- B2PSb (11-20) (P3m1), 5.2 Å slab: r²SCAN work function 5.51 eV